Computed values

With HSE06, we obtain for Pb$_{2}$TiCaO$_{6}$ (P4mm) a computed minimum direct band gap of 3.065 eV.

Calculations on LuCsTe$_{2}$ (P6$_{3}$/mmc) with r2SCAN yield a hole conductivity effective mass (directional harmonic mean) of 0.412 m_0, an arithmetic mean of the Voigt and Reuss shear moduli of 18.27 GPa, a VRH-averaged elastic modulus E of 45.59 GPa, a C$_{11}$ of 52.18 GPa and a C$_{12}$ of 18.38 GPa.